## YbCd(OH)2Br2 (P3m1)
r²SCAN+rVV10 results
intensity reflection coefficient at 450 nm: 11 %
intensity reflection coefficient at 550 nm: 12 %
intensity reflection coefficient at 633 nm: 12 %
intensity reflection coefficient at 650 nm: 11 %

## triclinic Ba1 Bi1 Ce1 O6 Sr1 (P1̄)
r2SCAN results
mean Ba Bader volume: 23.4 Å^3
mean Sr Bader volume: 17.9 Å^3
mean Ce Bader volume: 15.6 Å^3
mean Bi Bader volume: 14.9 Å^3
mean O Bader volume: 15.4 Å^3

## cubic Ga1 Li1 (Fd3̄m)
r2SCAN results
distance between nearest gallium atoms: 2.67 Å
distance between nearest lithium atoms: 2.67 Å

## Ca2NpS4 (Pbam)
r2SCAN results
electric field gradient (EFG) Vzz at calcium nuclei: 1.70 ×10²¹ V/m²
quadrupole asymmetry parameter for calcium: 0.60
absolute value of the nuclear quadrupole coupling constant of calcium: 1.68 MHz
highest Ca NQR frequency: 0.346 MHz

## orthorhombic Bi1 S4 Sc6 (Cmcm)
r2SCAN results
partial DOS of Bi 6s states at EF per eV and Bi atom: 0.006
partial DOS of Bi 6p states at EF per eV and Bi atom: 0.069
partial DOS of Sc 3d states at EF per eV and Sc atom: 0.82
partial DOS of S 3p states at EF per eV and S atom: 0.049

## tetragonal Ca1 Si2 Zn6 (P4/mmm)
r2SCAN results
electric field gradient (EFG) Vzz at calcium nuclei: 1.09 ×10²¹ V/m²
quadrupole asymmetry parameter for calcium: 0.00
absolute value of the nuclear quadrupole coupling constant of calcium: 1.08 MHz
highest Ca NQR frequency: 0.231 MHz
electric field gradient (EFG) Vzz at silicon nuclei: 2.58 ×10²¹ V/m²
quadrupole asymmetry parameter for silicon: 0.00

## triclinic C₁₀H₁₇N₃O₅ (P1̄)
r²SCAN+rVV10 results
VB1–VB2 splitting: 0.02 eV

## trigonal ordered Cs₀.₅Na₀.₅FeI₄ (P3̄)
r²SCAN+U+rVV10 results
net magnetization: 0.00 Bohr magnetons per atom